- gaseous MnCp(OH), name: (cyclopentadienyl)(hydroxo)manganese: ωB97X-D3(BJ) Hirshfeld charge of the manganese atom 0.45 e, Cp ligand charge (Hirshfeld) -0.14 e, Hirshfeld charge on the OH ligand -0.31 e, integrated spin density on the Mn atom (Hirshfeld partitioning) 4.60, integrated spin density on the cyclopentadienyl moiety (Hirshfeld partitioning) 0.25, unpaired spin population on the hydroxyl ligand from Hirshfeld analysis 0.15
- gaseous Mn(OH)(CO)3, name: tricarbonyl(hydroxo)manganese: ωB97X-D3(BJ) Hirshfeld charge of the manganese atom 0.17 e, Hirshfeld charge on the OH ligand -0.15 e, lowest CO ligand charge (Hirshfeld) -0.01 e, highest net charge on an individual carbonyl ligand from Hirshfeld population analysis 0.00 e
- gaseous MnCl(CO)3⁻, doublet, anion of: tricarbonylchloromanganese: ωB97X-D3(BJ) Hirshfeld charge of the manganese atom -0.04 e, Hirshfeld charge of the chlorine atom -0.39 e, Hirshfeld partial charge on each coordinated CO -0.19 e, integrated spin density on the Mn atom (Hirshfeld partitioning) 0.89, integrated spin density on the Cl atom (Hirshfeld partitioning) 0.06, minimum Hirshfeld spin population of an individual coordinated CO -0.03
- gaseous Mn(O2CH)2, name: bis(formato)manganese: ωB97X-D3(BJ) Hirshfeld charge of the manganese atom 0.62 e, Hirshfeld charge on each formato ligand -0.31 e, integrated spin density on the Mn atom (Hirshfeld partitioning) 4.70, Hirshfeld spin population on each formato ligand 0.15